Simulation summary

compound, space group, theory, remark, maximum zone-center phonon frequency (no LO-TO splitting) [cm^-1]
tetragonal ZrOS, P4/nmm, r²SCAN, without LO-TO splitting, 571